Computed values

Sn$_{2}$HfGeO$_{8}$ in Cm; AM05; volume 13.4 Å³ per atom